{"formula": "alpha-Al₂O₃", "sg": "R-3c", "case": "substitutional Y on the Al site paired with a H interstitial defect, charge 0, spin 1/2, about C1 symmetry, nucleus: O with 4 Al at 1.87 to 2.01 Å and 1 H at 2.01 Å, 2.01 Å from the atom with the most spin", "xc": "r2SCAN on HSE06 geometries", "remark": "this charge is never the stable one", "oxygen-17 quadrupole coupling constant (QCC) [MHz]": 2.04, "atomic spin population (Voronoi partitioning) [electrons]": 0.056}
{"formula": "m-HfO₂", "case": "Ir interstitial defect, charge 0, spin 1/2, about C1 symmetry, nucleus: O with 3 Hf at 2.05 to 2.18 Å and 1 Ir at 2.47 Å, 2.47 Å from the atom with the most spin", "xc": "HSE", "remark": "this charge is never the stable one; the sign means little, as η is near 1", "oxygen-17 quadrupole coupling constant (QCC) [MHz]": 1.28, "η": 0.97}
{"formula": "monoclinic ZrO₂", "case": "substitutional Ga on the Zr site paired with substitutional Hf on the Zr site, charge 0, spin 1/2, about C1 symmetry, nucleus: O with 3 Zr at 2.05 to 2.21 Å, 2.72 Å from the atom with the most spin", "xc": "PBEsol on HSE06 geometries", "remark": "a lower, rearranged state exists; the sign means little, as η is near 1", "oxygen-17 quadrupole coupling constant (QCC) [MHz]": -1.43}
{"formula": "ordered Hf₀.₅Zr₀.₅O₂", "sg": "Pc", "case": "substitutional Ga on the Hf site paired with a H interstitial defect, polar orthorhombic phase, Hf and Zr in alternate (001) planes, charge -1, spin 1/2, about C1 symmetry, nucleus: O with 1 Ga at 1.99 Å, 2 Zr at 2.17 to 2.21 Å and 1 Hf at 2.23 Å, 1.99 Å from the atom with the most spin", "xc": "PBEsol on HSE06 geometries", "remark": "this charge is never the stable one; the sign means little, as η is near 1", "oxygen-17 quadrupole coupling constant (QCC) [MHz]": -1.56}